Simulation summary

When a Si dangling bond (backed by three Si) with B in place of the Si near the interface of SiO2 on Si0.75Ge0.25(001) strained to Si (0.8 Å into the Si0.75Ge0.25 from interface 2) is calculated with DFT-r2SCAN (remark: one site in one model; the same calculation in HSE06 missed its lab check), the E(0/-1) − E_V, with E_V of Si0.75Ge0.25 is 0.30 eV.